Simulation summary

Within HSE06@PBE, the (010) face of ordered Ga0.5Al0.5As (Cm) (8.0 Å film) is found to have a theoretical minimum direct energy gap of 2.146 eV.

Bi2Y2Se3Te3 (Cm) was studied in PBE0@PBE, where its theoretical minimum direct energy gap equals 1.934 eV.

The (11-20) face of ordered Cs0.5Na0.5Cl (R-3m) (4.4 Å film) was studied in DFT-PBE, where its theoretical minimum direct energy gap equals 4.504 eV.

Within rev-vdW-DF2, a two-dimensional crystal of MoWS3Se (Cm) (1 layer) is found to have a theoretical minimum direct energy gap of 1.745 eV.